Within r2SCAN ΔSCF, an In atom (with a share of the trapped electrons; neighbours O at 2.14, 2.20 and 2.38 Å; nearest metal Zn at 2.75 Å; 3.74 Å from the defect) at an O vacancy holding one H (charge -1; as H on metal; the missing O was bonded to 2 In and 1 Ga; nearest metals Ga at 1.7 Å, In at 1.9 Å, Ga at 3.3 Å, Zn at 3.6 Å and In at 3.7 Å) in amorphous InGaZnO4 of low density (4.75 g/cm³) (remark: not checked against measurements; a learned potential made the glass; it may ionize in a larger cell; metals trap two of the electrons, and in HSE06 such forms are almost never as stable as charge +1; without the cell's charged background, about 0.2 eV higher per unit of positive charge) is found to have an In 3d XPS binding energy shift vs. the mean over In atoms in the defect-free film of -1.29 eV.